Simulation summary

- ordered HgSe0.75Te0.25 (P3m1, no. 156), In-on-Hg substitution (site 1 of 4), site fraction 1/16: PET-OMat-S (machine-learned potential) substitution energy E_sub -0.69 eV
- ZrTiS2Se2 (Pm, no. 6), Cl-on-S substitution (next to 1 Ti and 2 Zr), site fraction 1/8: PBE+D3(BJ) substitution energy E_sub -0.46 eV
- ordered Al0.25In0.75N (P-43m, no. 215), Fe-on-Al substitution, site fraction 1/4: r2SCAN+rVV10 substitution energy E_sub 3.30 eV
- TiNiSi2 (Pmmm, no. 47), Zn-on-Ni substitution, site fraction 1/8: r²SCAN substitution energy E_sub 0.68 eV